Calculated properties

crystal & space group & case & theory & result \\
\hline
ordered Hf0.5Zr0.5O2 & Pmmn & (001) plane strained biaxially by +1.6% & PBE & maximum first-shell Hf–neighbour separation r_max 2.083 Å; strain component in the direction normal to (001) -0.595 % \\
Ti5HfN6 & P-1 & - & r2SCAN & maximum first-shell Hf–neighbour separation r_max 2.178 Å \\
ordered Hf0.5Ti0.5NbO4 & Cmm2 & uniaxial strain ∥ [001]: +1.5% & PBEsol & maximum first-shell Hf–neighbour separation r_max 2.086 Å; avg. transverse strain ε_T -0.495 % \\
HfPb2GeN4 & Cm & uniaxial strain ∥ [100]: +3% & PBE & maximum first-shell Hf–neighbour separation r_max 2.076 Å; avg. transverse strain ε_T -0.675 % \\
Hf5NbC6 & C2/m & -1.2% biaxial strain in the (001) plane & r2SCAN & maximum first-shell Hf–neighbour separation r_max 2.313 Å; strain component in the direction normal to (001) 0.589 % \\
VTi2Hf2Si3 & Pm & (010) plane strained biaxially by +1.5% & PBE & maximum first-shell Hf–neighbour separation r_max 2.948 Å; strain component in the direction normal to (010) -1.599 % \\
ordered Hf0.75Ti0.25O2 & P2/m & pressure: 6 GPa & r2SCAN & maximum first-shell Hf–neighbour separation r_max 2.062 Å; relative change in volume ΔV/V_0 -2.421 % \\
Hf4C3N & Cmmm & - & PBEsol & maximum first-shell Hf–neighbour separation r_max 2.298 Å \\
HfSnTe2Se2 & C2 & -0.75% uniaxial strain along [100] & r2SCAN & maximum first-shell Hf–neighbour separation r_max 2.743 Å \\
TiHf2GeO8 & P2 & uniaxial strain ∥ [001]: +1.5% & r2SCAN & maximum first-shell Hf–neighbour separation r_max 2.115 Å; avg. transverse strain ε_T -0.513 % \\
SnTiHf2O8 & Immm & uniaxial strain ∥ [010]: +1.5% & PBEsol & maximum first-shell Hf–neighbour separation r_max 2.086 Å; avg. transverse strain ε_T -0.229 % \\
Hf2ZrTiN4 & Cm & -3% biaxial strain in the (010) plane & PBEsol & maximum first-shell Hf–neighbour separation r_max 2.229 Å; strain component in the direction normal to (010) 2.256 % \\
hafnium silicate (HfSiO4) & Ima2 & uniaxial strain ∥ [100]: -0.5% & PBE & maximum first-shell Hf–neighbour separation r_max 1.954 Å; avg. transverse strain ε_T 0.146 % \\
ordered Hf0.5Ti0.5Si & Pmc2_1 & (001) plane strained biaxially by +1.5% & LDA & maximum first-shell Hf–neighbour separation r_max 2.882 Å; strain component in the direction normal to (001) -1.256 % \\
HfMgSi2O7 & C2 & uniaxial strain ∥ [010]: -1.5% & PBE & maximum first-shell Hf–neighbour separation r_max 2.142 Å; avg. transverse strain ε_T 0.450 % \\
ScHf2Nb & Pmm2 & +0.75% biaxial strain in the (001) plane & PBE & maximum first-shell Hf–neighbour separation r_max 3.260 Å; strain component in the direction normal to (001) -0.695 % \\
HfSnS3 & Pnma & uniaxial strain ∥ [010]: -1% & PBEsol & maximum first-shell Hf–neighbour separation r_max 2.557 Å; avg. transverse strain ε_T 0.261 % \\
Hf3C2N & C2/m & (010) plane strained biaxially by +0.75% & r2SCAN & maximum first-shell Hf–neighbour separation r_max 2.330 Å; strain component in the direction normal to (010) -0.339 % \\
Nb2HfPb3O9 & Cmmm & - & r2SCAN & maximum first-shell Hf–neighbour separation r_max 2.068 Å \\
HfTi3Si8 & C222 & +2% biaxial strain in the (001) plane & PBEsol & maximum first-shell Hf–neighbour separation r_max 2.899 Å; strain component in the direction normal to (001) -0.706 % \\
Hf2MgO5 & Cmcm & - & r2SCAN & maximum first-shell Hf–neighbour separation r_max 2.232 Å \\
ordered Hf0.5Zr0.25Ti0.25O2 & Pmm2 & uniaxial strain ∥ [100]: -1.5% & PBE & maximum first-shell Hf–neighbour separation r_max 2.167 Å; avg. transverse strain ε_T 0.523 % \\
HfZrN & Pm & - & r2SCAN & maximum first-shell Hf–neighbour separation r_max 2.240 Å \\
VTiHf2O8 & P2 & uniaxial strain ∥ [010]: -1.2% & PBEsol & maximum first-shell Hf–neighbour separation r_max 2.094 Å; avg. transverse strain ε_T 0.522 % \\
Ta2Hf3S2Se8 & Cm & (010) plane strained biaxially by -1% & PBE+D3(BJ) & maximum first-shell Hf–neighbour separation r_max 2.704 Å; strain component in the direction normal to (010) 0.284 % \\
ordered Hf0.25Zr0.75O2 & Amm2 & (001) plane strained biaxially by -1.5% & PBE & maximum first-shell Hf–neighbour separation r_max 2.052 Å; strain component in the direction normal to (001) 0.701 % \\
ordered Hf0.5Ti0.5O2 & Pmn2_1 & pressure: 10 GPa & PBE & maximum first-shell Hf–neighbour separation r_max 2.071 Å; relative change in volume ΔV/V_0 -4.258 % \\
NiHfGe2 & Pmn2_1 & uniaxial strain ∥ [001]: -2.4% & PBEsol & maximum first-shell Hf–neighbour separation r_max 3.167 Å; avg. transverse strain ε_T 0.537 % \\
TiWHf2O8 & Cmm2 & uniaxial strain ∥ [001]: -1.2% & PBEsol & maximum first-shell Hf–neighbour separation r_max 2.095 Å; avg. transverse strain ε_T 0.408 % \\
HfVO4 & Cmmm & -1% uniaxial strain along [001] & PBE & maximum first-shell Hf–neighbour separation r_max 2.103 Å; avg. transverse strain ε_T 0.376 % \\
Hf2BiKO6 & Amm2 & pressure: 15 GPa & PBEsol & maximum first-shell Hf–neighbour separation r_max 2.066 Å; relative change in volume ΔV/V_0 -7.990 % \\
Hf2Mg3O7 & Cmc2_1 & - & r2SCAN & maximum first-shell Hf–neighbour separation r_max 2.140 Å \\